First-principles data

With r²SCAN+rVV10 on rescaled rev-vdW-DF2 geometries, we obtain for a layer of atomic F on the ferromagnetic Ni(111) surface (10.5 F atoms/nm²) (remark: the same calculation in rev-vdW-DF2 missed its lab check on pure metals) an integral adsorption energy per F atom relative to gaseous HF − ½ H2, negative if exothermic of -0.50 eV.